formula  system  functional  remark  transition level above valence band of amorphous In2O3 (+1/0) [eV]
In_Hf point defect close to the interface of amorphous HfO2 on amorphous In2O3  6-coordinated site (all O) in amorphous HfO2, 0.4 Å away from interface 1  HISS  one site in one model; a metastable level in HSE06; involves a charge at which the stack's own anions bond to each other; the same calculation in HSE06 missed its lab check  2.52